Simulation summary

With r2SCAN, we obtain for tetragonal Ca4CuIn3 in P4/mmm, #123 a spectral extent of optical hyperbolicity of 0.00 eV and an avg. Im ε_inter for λ from 800 to 2500 nm of 19.
With r2SCAN, we obtain for hexagonal YNi3Be2 in P6/mmm, #191 a spectral extent of optical hyperbolicity of 0.00 eV and an avg. Im ε_inter for λ from 800 to 2500 nm of 46.